DFT results

Q: What does optB88-vdW//rev-vdW-DF2 give for the reaction Ir(hfac)(CO)2* → Ir(CO)2* + hfac* on Ir(111) precovered with 5.6 NH per nm² (1.61 nm² cell, hfac: hexafluoroacetylacetonate) (remark: the same calculation in rev-vdW-DF2 missed its lab check on clean surfaces' barriers; the layer has a lower arrangement that the search missed; the barrier may be too high, as the path starts above the reactants' lowest state; counts from the reactant's rearranged layer; the top may be too high, as its layer is in a higher form than the reactant's; the search may have missed a lower arrangement of the layer)?
A: The energy of the transition state relative to the gas-phase reactant is -1.11 eV.

Task: estimate the RPBE//rev-vdW-DF2 result for the reaction Ru(EtCp)(dmpd)* → Ru(cyclo[C(CH2CH3)CCHCHCH])(dmpd)* + H* on Ru(10-15) precovered with 1.2 dmpd per nm² (1.69 nm² cell, dmpd: 2,4-dimethylpentadienyl).
Answer: energy of the transition state relative to the gas-phase reactant 2.27 eV

Q: What does r2SCAN+rVV10//rev-vdW-DF2 give for the reaction Rh(EtCp)(chd)* → Rh(cyclo[CH2CHCHCHCHCH])(EtCp)* + H* on Rh(211) precovered with 7.9 O per nm² (1.78 nm² cell, chd: 1,3-cyclohexadiene) (remark: the same calculation in rev-vdW-DF2 missed its lab check on clean surfaces' barriers; the layer rearranges into a higher form than its reference, and a lower one may exist; the slab's lower magnetic state isn't used)?
A: The energy of the transition state relative to the gas-phase reactant is -0.83 eV and the energy of the transition state less that on the clean surface, both relative to the gas is 2.85 eV.

Task: estimate the RPBE//rev-vdW-DF2 result for the fragmentation of surface-bound Si3H8 into surface-bound SiH3SiH2 and SiH3 on silicon-terminated NiSi2(111) with 15.6 predeposited silicon atoms per square nanometer (simulation cell of 1.15 nm² in the surface plane).
Answer: energy of the transition state relative to the gas-phase reactant 1.61 eV and energy of the transition state less that on the clean surface, both relative to the gas 0.26 eV

Q: What does RPBE//rev-vdW-DF2 give for SiH3Cl(ads) → SiH2Cl(ads) + H(ads) on MoSi2(112) (tetragonal, Si termination, Mo precoverage 19.4 nm⁻²) (simulation cell of 1.24 nm² in the surface plane) (remark: the path may rise further; only an estimate, as no saddle converged)?
A: The energy of the transition state relative to the gas-phase reactant is -0.06 eV.

Q: What does optB88-vdW//rev-vdW-DF2 give for the reaction AlH3(N(CH3)3)* → AlH3* + N(CH3)3* on Mo(110) precovered with 2.3 (Cp) per nm² (simulation cell of 1.75 nm² in the surface plane) (remark: the same calculation in rev-vdW-DF2 missed its lab check on clean surfaces' barriers)?
A: The energy of the transition state relative to the gas-phase reactant is -2.29 eV.

Task: estimate the optB88-vdW//rev-vdW-DF2 result for the reaction RhCl(CO)2* → RhCl(CO)* + CO* on the Al/Rh termination of RhAl(110) precovered by Cl at 5.9 per nm² (simulation cell of 1.01 nm² in the surface plane) (remark: the same calculation in rev-vdW-DF2 missed its lab check on clean surfaces' barriers).
Answer: energy of the transition state relative to the gas-phase reactant -1.48 eV and energy of the transition state less that on the clean surface, both relative to the gas 1.63 eV

Q: What does optB88-vdW//rev-vdW-DF2 give for the reaction AlCl3* → AlCl2* + Cl* on Al-terminated Al3Ti(110) precovered with 6.4 I per nm² (1.4 nm² cell) (remark: the same calculation in rev-vdW-DF2 missed its lab check on clean surfaces' barriers; the layer has a lower arrangement that the search missed; the saddle has no imaginary mode on a rigid slab; getting through the layer probably has a higher barrier; the saddle is mainly another motion than the bond's breaking)?
A: The energy of the transition state relative to the gas-phase reactant is 0.71 eV.

Q: What does optB88-vdW//rev-vdW-DF2 give for the reaction Cu(P(CH3)3)(Cp)* → Cu(P(CH3)3)* + (Cp)* on Al/Cu-terminated θ-CuAl2(101) (remark: the same calculation in rev-vdW-DF2 missed its lab check; the saddle has no imaginary mode on a rigid slab)?
A: The energy of the transition state relative to the gas-phase reactant is -1.81 eV.

Q: What does rev-vdW-DF2 give for the CO2* → CO* + O* step on Mo3Si(110) with Si termination and 3.0 CO per nm² preadsorbed (simulation cell of 1.35 nm² in the surface plane) (remark: this method missed its lab check on clean surfaces' barriers; any barrier to entering the layer is left out)?
A: The energy of the transition state relative to the gas-phase reactant is -0.07 eV.

Q: What does RPBE//rev-vdW-DF2 give for the reaction SiH3N(CH3)2* → N(CH3)2* + SiH3* on Si-terminated tetragonal WSi2(112) precovered with 4.0 N(CH3)2 per nm² (simulation cell of 1.24 nm² in the surface plane) (remark: only an estimate, as no saddle converged)?
A: The energy of the transition state relative to the gas-phase reactant is 3.50 eV.

Task: estimate the optB88-vdW//rev-vdW-DF2 result for dissociation of adsorbed SiH2I2 into SiH2I* and I* on Si-terminated CoSi2(111) bearing 1.8 PF3 per nm² (simulation cell of 1.12 nm² in the surface plane) (remark: the same calculation in rev-vdW-DF2 missed its lab check on clean surfaces' barriers; any barrier to entering the layer is left out).
Answer: energy of the transition state relative to the gas-phase reactant -0.15 eV

Task: estimate the rev-vdW-DF2 result for the reaction NiCp(NO)* → Ni(NO)* + (Cp)* on Al/Ni-terminated NiAl(110) precovered with 22.4 Ni per nm² (simulation cell of 0.94 nm² in the surface plane) (remark: this method missed its lab check on clean surfaces' barriers; the surface itself rearranges; the layer rearranges into a higher form than its reference, and a lower one may exist; only an estimate, as no saddle converged).
Answer: energy of the transition state relative to the gas-phase reactant -3.11 eV

Q: What does r2SCAN+rVV10//rev-vdW-DF2 give for the reaction Al(CH3)2Cl* → Al(CH3)2* + Cl* on Al-terminated RuAl(100) precovered with 13.0 F per nm² (1.07 nm² cell) (remark: the same calculation in rev-vdW-DF2 missed its lab check on clean surfaces' barriers; the layer rearranges into a higher form than its reference, and a lower one may exist; any barrier to entering the layer is left out)?
A: The energy of the transition state relative to the gas-phase reactant is -1.29 eV.

Q: What does r2SCAN+rVV10//rev-vdW-DF2 give for the reaction Al(CH3)3* → Al(CH3)2* + CH3* on Al-terminated γ-TiAl(110) precovered with 17.5 Al per nm² (1.37 nm² cell) (remark: the same calculation in rev-vdW-DF2 missed its lab check on clean surfaces' barriers; the slab's lower magnetic state isn't used)?
A: The energy of the transition state relative to the gas-phase reactant is -0.87 eV and the energy of the transition state less that on the clean surface, both relative to the gas is 0.30 eV.